DFT results

[r2SCAN+rVV10] MnPo2 in R-3m: V/N = 29.4 Å^3/atom
[r2SCAN+rVV10] Rb4PtC2I2 in C2/m: ρ_calc = 3.97 g cm⁻³, ΔE vs. competing phases = 88 meV atom⁻¹, cohesive energy = 3.83 eV per atom
[DFT (LDA)] MnFe in R-3m: E(lowest collinear) − E(noncollinear) = 43.6 meV per magnetic atom, energy lowering due to spin noncollinearity with the structure frozen = 43.3 meV per magnetic atom, E(lowest coplanar or collinear) − E(noncoplanar) = 12.9 meV per magnetic atom, stabilization energy of the most stable spin configuration found, collinear or not, relative to the trial's own configuration = 142.0 meV per magnetic atom, angle between the nearest non-collinear spins = 109 degrees, m_net per magnetic atom (spins free to rotate) = 0.00 μB
[DFT-r2SCAN] Ti3C in P6_3/mmc: V/N = 14.3 Å^3/atom
[DFT-r2SCAN] RaZrF6 in Fm-3m, (100) slab: IP = 9.17 eV
[DFT-r2SCAN] K3Mg3Mn2Zn7P9 in P3m1: total magnetic moment per atom = 0.00 μB per atom
[r2SCAN+rVV10] ZrCO4 in I-42m: ρ_calc = 5.04 g cm⁻³, ΔE vs. competing phases = 100 meV atom⁻¹, cohesive energy = 6.67 eV per atom
[r2SCAN+U] NiTeO4 in P2_1/c: V/N = 11.0 Å^3/atom
[DFT-r2SCAN] Ag2InAlO4 in Pbcm: total magnetic moment per atom = 0.00 μB per atom
[r2SCAN+rVV10] MgZn2Be2Te5 in Pna2_1: total magnetic moment per atom = 0.00 μB per atom
[r2SCAN+rVV10] Sn2VO4F in P2_1/c: formation enthalpy = -2.19 eV per atom
[DFT-r2SCAN] ScRhSn2 in Pbam, treated as non-magnetic: ρ_calc = 7.97 g cm⁻³, cohesive energy = 4.65 eV per atom, electronic density of states at the Fermi level N(EF) = 0.344 per eV per atom
[DFT-r2SCAN] LaHg2 in P6/mmm: ρ_calc = 11.26 g cm⁻³, ΔE vs. competing phases = -23 meV atom⁻¹, cohesive energy = 2.20 eV per atom, electronic density of states at the Fermi level N(EF) = 0.70 per eV per atom
[r2SCAN+U] Ni2HfO4 in Pnma: maximum local magnetic moment = 1.65 μB, Js = 0.00 T, energetic preference for ferromagnetism over the lowest-lying alternative ordering = -8 meV per magnetic atom
[DFT-r2SCAN] ordered W0.5Mo0.5Te2 in P-6m2: V/N = 27.0 Å^3/atom
[r2SCAN+rVV10] rock-salt ScBi in Fm-3m: ρ_calc = 7.88 g cm⁻³, cohesive energy = 4.24 eV per atom, electronic density of states at the Fermi level N(EF) = 0.155 per eV per atom
[r2SCAN+rVV10] zirconium dinitrate oxide (ZrO(NO3)2) in Pc: formation enthalpy = -1.24 eV per atom
[DFT-PBEsol] TiNbMn4 in P63mc: formation enthalpy = -0.21 eV per atom
[DFT-r2SCAN] Ti2RuOs in Fm-3m: V/N = 14.5 Å^3/atom
[r2SCAN+U] mullite-type Bi2Fe4O9, (010) slab: IP = 5.51 eV
[r2SCAN+rVV10] BiNbO5 in P2 (remark: the magnetic order is undecided): maximum local magnetic moment = 0.57 μB, Js = 0.07 T, energetic preference for ferromagnetism over the lowest-lying alternative ordering = -3 meV per magnetic atom
[r2SCAN+rVV10] CoTe2 in P-3m1, (0001) surface, no spin: surface energy σ = 0.34 J m⁻²
[r2SCANh] Na7VO6 in P2_13: formation enthalpy = -1.89 eV per atom
[G0W0@r2SCAN, before the exciton] strontium tetraborate (SrB4O7) in Pnma: calculated G0W0 band gap without excitonic effects = 10.38 eV